DFT results

AlH2(N(CH3)2) adsorbed on Mo(110) by r2SCAN+rVV10//rev-vdW-DF2 (remark: the same calculation in rev-vdW-DF2 missed its lab check) => adsorption energy (negative if bound) -3.58 eV, formation energy (against Al(s), CH4(g), NH3(g) and H2(g)) -0.83 eV
Ru(EtCp)2 adsorbed on bare Ti(0001), coverage 0.84 per nm², intact by rev-vdW-DF2 (remark: the same calculation in r2SCAN+rVV10 missed its lab check; the program warned about an electronic state; partly dissociated, with a bond stretched by over 18%; at best metastable, as a reacted form is lower in r2SCAN+rVV10) => adsorption energy (negative if bound) -4.26 eV
CH3CH(CH3)NCHCHNH on Ni/Si-terminated NiSi(111) by optB88-vdW//rev-vdW-DF2 (remark: the same calculation in rev-vdW-DF2 missed its lab check; the surface itself rearranges) => adsorption energy (negative if bound) -3.56 eV, formation energy (against CH4(g), NH3(g) and H2(g)) 2.86 eV
AlMe3 adsorbed on Si(111), with one CH3 on each top Si atom, coverage 0.87 per nm², intact by RPBE-D3//r2SCAN+rVV10 (remark: not checked against measurements; counts from the monomer, though the vapour can be largely dimers) => adsorption energy (negative if bound) -0.41 eV
HCOOH adsorbed on α-cristobalite SiO2(101) with 4.9 F per nm², coverage 0.61 per nm², intact by RPBE-D3//r2SCAN+rVV10 (remark: not checked against measurements) => adsorption energy (negative if bound) -0.33 eV
thiophene adsorbed on Si0.5Ge0.5(100)-(2×1), with one H on each dimer atom, coverage 0.82 per nm², intact by rev-vdW-DF2//r2SCAN+rVV10 (remark: not checked against measurements; one random arrangement of the alloy) => adsorption energy (negative if bound) -0.30 eV
Sn(NMe2)4 adsorbed on chlorinated monoclinic HfO2(-111), with 2.3 terminal Cl and 6.9 bridging Cl per nm², coverage 0.76 per nm², intact by RPBE-D3//r2SCAN+rVV10 (remark: not checked against measurements) => adsorption energy (negative if bound) -0.68 eV
bare m-ZrO2(-111) with adsorbed GeH4, coverage 0.75 per nm², intact by RPBE-D3//r2SCAN+rVV10 (remark: not checked against measurements) => adsorption energy (negative if bound) -0.39 eV
benzaldehyde adsorbed on β-Si3N4(0001) with 6.0 F and 6.0 NH per nm², coverage 0.67 per nm², intact by r2SCAN+rVV10 (remark: not checked against measurements) => adsorption energy (negative if bound) -0.62 eV
SiH3(NEt2) adsorbed on bare Cu(111), coverage 1.14 per nm², intact by vdW-DF2 (remark: the same calculation in r2SCAN+rVV10 missed its lab check) => adsorption energy (negative if bound) -0.49 eV
ZnMe2 adsorbed on bare β-Ga2O3(010), coverage 0.73 per nm², intact by RPBE-D3//r2SCAN+rVV10 (remark: not checked against measurements; the surface is metastable, as it has a lower form; at best metastable, as a reacted form is lower in r2SCAN+rVV10) => adsorption energy (negative if bound) -1.28 eV
HfBr4 adsorbed on bare β-Mo2N(001), coverage 0.69 per nm², intact by rev-vdW-DF2 (remark: the same calculation in r2SCAN+rVV10 missed its lab check; the surface is metastable, as it has a lower form) => adsorption energy (negative if bound) -3.85 eV
CF on an isolated monolayer of MoS2, coverage 0.72 per nm², intact by rev-vdW-DF2//r2SCAN+rVV10 (remark: not checked against measurements) => adsorption energy (negative if bound) -0.65 eV
CH4 adsorbed on bare W(110), coverage 0.88 per nm², intact by rev-vdW-DF2 (remark: the same calculation in r2SCAN+rVV10 missed its lab check) => adsorption energy (negative if bound) -0.12 eV
SiMe3F adsorbed on bare anatase TiO2(101), coverage 0.86 per nm², intact by rev-vdW-DF2//r2SCAN+rVV10 (remark: not checked against measurements; at best metastable, as a reacted form is lower in r2SCAN+rVV10) => adsorption energy (negative if bound) -0.75 eV
AlH3(NMe3) adsorbed on Ru(0001), with a full layer of H in fcc hollows, coverage 0.99 per nm², intact by rev-vdW-DF2 (remark: not checked against measurements) => adsorption energy (negative if bound) -1.18 eV